Computed values

W3CoB3 (Cmcm), neutral B vacancy (9-fold site), 42-atom cell by r2SCAN -> average outward breathing displacement of the defect's nearest neighbours -0.019 Å, maximum host-atom displacement Δr$_{max}$ 0.035 Å
GeBi4Se7 (P-3m1), Te substituting for Se (site 1 of 4), 1 in 21 by rev-vdW-DF2 -> substitutional energy 0.56 eV